{"formula": "reaction MoH2Cp2* → MoHCp2* + H* on Si-terminated tetragonal MoSi2(112) precovered with 4.8 CH3 per nm²", "case": "periodic surface cell of 1.65 square nanometres", "xc": "optB88-vdW//rev-vdW-DF2", "remark": "the same calculation in rev-vdW-DF2 missed its lab check on clean surfaces' barriers; the surface itself rearranges; the layer rearranges into a higher form than its reference, and a lower one may exist; the clean surface was searched harder than the layer; it binds differently on the clean surface", "ΔEa,app (covered − clean), with gas-phase reference states [eV]": 1.36}
{"formula": "[Bi(C2O4)(H2O)6]⁺(aq) ⇌ [Bi(C2O4)(OH)(H2O)3](aq) + 2 H2O + H⁺(aq)", "case": "ligand, in any protonation state: oxalate", "xc": "LC-ωPBE-D3(BJ)/SMD//B3LYP-D4 with no outer waters and a literature proton hydration energy", "remark": "the same calculation in ωB97M-V/SMD missed its lab check; the method's mean absolute error on like measurements is 4.1 log units", "negative base-10 logarithm of the acid dissociation constant at 25 °C": -0.5}
{"formula": "gas-phase abstraction Al(CH3CH(CH3)O)(CH3)2 + CF3 → Al(CH3CH(CH3)O)(CH2)(CH3) + CHF3", "xc": "ωB97M-V//ωB97X-D3(BJ)", "reaction enthalpy ΔHr (298 K) [kJ mol⁻¹]": -30.7, "ΔGr at 1 bar and 100 °C [kJ mol⁻¹]": -27.9, "ΔGr at 1 bar and 200 °C [kJ mol⁻¹]": -27.5, "ΔGr at 1 bar and 300 °C [kJ mol⁻¹]": -27.2, "ΔGr at 1 bar and 400 °C [kJ mol⁻¹]": -27.0}
{"formula": "non-crystalline TiSi2O6", "case": "one Kr atom, at one cell's bottleneck, in a ring of 2 Ti, 4 Si and 6 O atoms, centred 2.2 Å from the nearest atom of the undisturbed glass, closest contact Kr to O 2.73 Å", "xc": "rev-vdW-DF2 on r2SCAN+rVV10 geometries", "remark": "not checked against measurements; a learned potential made the glass; bonds of the glass change", "permeation barrier (highest point on the lowest-barrier path through the glass, relative to the free gas) [eV]": 1.68, "migration energy Em (deepest site to the peak of the lowest-barrier path across the glass) [eV]": 1.90}